Simulation summary

Within PBEsol, magnesium germanium diarsenide (Pna2_1, orthorhombic) is found to have an energy of formation of -0.23 eV per atom. Within PBE, the (100) surface of Al4N3F3 (C2) (16.4 Å film) is found to have an ionization potential of 4.75 eV.